With rev-vdW-DF2, we obtain for CO on Al/Co-terminated CoAl(110) in the presence of preadsorbed oxygen (11.0 × 10¹⁴ atoms/cm²) (0.91 nm² cell) (remark: the surface itself rearranges; the layer rearranges into a higher form than its reference, and a lower one may exist) a d(C_ads–Co_surf), shortest of 1.74 Å and an intramolecular C–O bond length of the adsorbed species of 1.16 Å.